Simulation summary

According to r2SCAN meta-GGA, an ordered alloy with In substituting for 1 of 8 Al atoms in AlN (P6₃mc) (wurtzite-type, uncharged Al₇InN₈ cell in space group P3m1, under pure shear stress along [1̄21̄0] on (101̄0), remaining stresses relaxed) has a Cauchy shear stress τ under 1.4% shear deformation of 1.67 GPa, a Cauchy shear stress τ under 3.5% shear deformation of 4.14 GPa, a Cauchy shear stress τ under 7% shear deformation of 8.05 GPa, a Cauchy shear stress τ under 10.5% shear deformation of 11.5 GPa, a Cauchy shear stress τ under 14% shear deformation of 14.4 GPa and a Cauchy shear stress τ under 17.5% shear deformation of 16.6 GPa.
According to r2SCAN meta-GGA, Cl-doped Σ3 (112)[11̄0] symmetric tilt grain boundary in bcc Mo (0.73 nm² per solute atom) (remark: only its sign was checked against measurements) has a solute-induced change in the work of separation per solute atom in the Rice-Wang model, solute staying where cleavage leaves it (negative = embrittling) of -4.87 eV and a change in work of separation per unit area (solute left in its as-cleaved position) of -1.07 J/m2.
At the PBEsol on r2SCAN geometries level, the inversion boundary (IDB* model) with (101̄0) boundary plane in ZnO (P6₃mc) (ε∥ = −2% (biaxial, in-plane, tension positive)) (remark: not checked against measurements) shows a fault energy per unit area of 194 mJ/m².
At the B2GP-PLYP-D3(BJ)//ωB97X-D3(BJ) level, the gas-phase dissociation BMeEt → BEt + CH3 (remark: not checked against measurements) shows a 0 K bond dissociation energy of 3.28 eV.
According to RPBE on r2SCAN+rVV10 geometries, one Hf atom on free-standing pristine monolayer 1H-WSe2 (remark: the same calculation in r2SCAN+rVV10 missed its lab check; the highest hop lies on one face, not in the crossing) has an energy of the transition state for crossing the sheet, with the free atom as zero of -0.58 eV.
At the r2SCAN+rVV10 level, HfO₂:(Ba,Mo) in the polar Pca2₁ phase, on 6.25% and 6.25% of cation sites respectively (σ = 0, single SQS configuration, Hf₂₈Ba₂Mo₂O₆₄) shows a volumetric mass density of 9.852 g/cm^3 and an effective polar phonon frequency of 263 cm-1.
At the RPBE//r2SCAN+rVV10 level, the reaction Hf* + 4 F* + Sn(acac)2(g) → HfF3(acac)(g) + SnF(acac)(g) at the added Hf atom (originally bonded to 6 F) on HfF₄(100) slab with one more HfF₄ unit (1.52 nm² surface cell) (remark: r2SCAN+rVV10 missed its lab check on which materials etch) shows an overall reaction energy per atom removed of -0.64 eV.
At the ωB97M-V/SMD//B3LYP-D4 level, Si-N bond breaking by H2O (aqueous, Si3N4 cluster model Si(NH₂)(OH)₂-NH₂) (3 additional explicit water molecules, pure water, associative mechanism) (remark: this method missed its lab check) shows a ΔG(TS4) vs. separated reactants (Si–N cleavage, 25 °C) of -0.3 kJ mol⁻¹ and a Gibbs free energy of the product complex relative to the separated reactants at 25 °C of -37.9 kJ mol⁻¹.
According to ωB97M-V//ωB97X-D3(BJ), the gas-phase dissociation BHMe⁻ → BMe + H⁻ (remark: not checked against measurements) has a dissociation energy at 0 K of 2.33 eV.
According to r2SCAN-D4//ωB97X-D3(BJ), the gas-phase dissociative ionization e⁻ + Ir(MeCp)(CO) → Ir(CO) + MeCp⁺ + 2 e⁻ (remark: not checked against measurements; a ground state's spin is unsure) has a thermochemical threshold at 0 K of 11.05 eV.
At the r2SCAN+rVV10 on rescaled r2SCAN geometries level, interstitial O in V (Im-3m) (under 1 bar of O2, if no compound forms) (remark: the same calculation in r2SCAN missed its lab check on heats of solution; run without spin, though r2SCAN would give the crystal moments; beyond the dilute limit, so only a formal value) shows a log10 of the oxygen solubility (atoms per host atom) at 100 °C of 61.8, a log10 of the oxygen solubility (atoms per host atom) at 400 °C of 32.3 and a log10 of the oxygen solubility (atoms per host atom) at 800 °C of 18.7.
According to r2SCAN meta-GGA, 3C-SiC (space group F-43m) doped with 3.0×10²¹ cm⁻³ As occupying 6.25% of the C sites (periodically repeated neutral dopants, lattice constants fixed at the undoped r2SCAN values, no SOC) (remark: not checked against measurements) has a shift with doping of the lowest-lying state of the split conduction band minimum (CBM) of -0.776 eV, a spectral weight of the lowest level formed by splitting of the conduction band edge Ec of 32 %, a shift of the second-lowest split CBM level upon doping of 0.080 eV and a spectral weight of the second-lowest level of the split conduction band edge of 66 %.
According to ωB97M-V/SMD//B3LYP-D4 with no outer waters, [NbO(C₆H₅O₂)(OH)₂(H₂O)]⁰(aq) (distorted octahedral, singlet, ligand bound by 1 phenolic O and 1 phenolic OH, protonated at coordinated phenolic O; ligand, in any protonation state: catecholate) has a Wiberg bond order from Nb to the ligand's phenolic O of 0.66, a Wiberg bond order from Nb to the ligand's phenolic OH of 0.15, a Nb–oxo Wiberg bond index of 1.81, a smallest WBI between Nb and coordinated OH⁻ of 0.82, a Nb–OH Wiberg bond order (highest value) of 0.84 and a niobium–water Wiberg bond order (WBO) of 0.27.
According to optB88-vdW//rev-vdW-DF2, SiBr2Cl2 adsorbed on Si-terminated C49-TiSi2(021) (axes a < c < b) (remark: the same calculation in rev-vdW-DF2 missed its lab check) has an adsorption energy, with more negative values meaning stronger binding of -0.53 eV and a formation energy with HCl(g), SiH₄(g), HBr(g) and H₂(g) as reference species of -3.69 eV.
At the HSE06 on r2SCAN geometries level, an O atom (bonded to 1 In, 1 Ga and 2 Zn; 3.09 Å from the defect) at an O vacancy (charge 0; the missing O was bonded to 1 Ga and 3 Zn; nearest metals Zn at 1.5 Å, Zn at 1.6 Å, Zn at 1.9 Å, Ga at 2.6 Å and Zn at 3.1 Å) in amorphous oxide with a metal composition of In:Ga:Zn = 1:3:6 (remark: such values missed their lab check; a learned potential made the glass; includes a lasting rearrangement of the glass) shows a ¹⁷O quadrupole coupling constant (C_Q) of -1.84 MHz.
At the vdW-DF2 level, AlHMe2 adsorbed on bare Co(0001) (coverage 1.19 per nm², reacted: split into AlCH3 (on Co), H (on Co) and CH3 (on Co), 1 Al-H and 1 Al-C bonds opened) (remark: the same calculation in r2SCAN+rVV10 missed its lab check; counts from the monomer, though the vapour can be largely dimers) shows an energy change on reactive adsorption of the gas-phase molecule (negative if exothermic) of -1.20 eV.